Simulation summary

## CoMn4O8 (space group C2/m), (001) surface, ending in Mn over 4 O
r2SCAN results
work function: 3.63 eV

## La2Cu2GeSi(10-10) surface (space group P-6m2, no. 187), half a layer of La termination above CuSi
r2SCAN results
work function: 1.80 eV